{"compound": "an α-In2Se3-type monolayer of Al2Se3 in its polar form", "system": "the polar form is taken with its fourfold metal below and sixfold above, in an applied vertical field D/ε0, positive upward, atoms held fixed", "method": "LDA", "remark": "not checked against measurements", "perpendicular electronic 2D polarizability α_2D/ε_0 (slope of potential step vs. external field) [Å]": 7.98}